{"compound": "Ba2La2NaAgS6", "space_group": "Amm2", "method": "BLYP", "remark": "doubtful: it includes the strain energy of another functional's geometry", "alloy formation enthalpy from the Cmcm parent compounds BaLaAgS3 and BaLaNaS3 [meV atom⁻¹]": -0.720}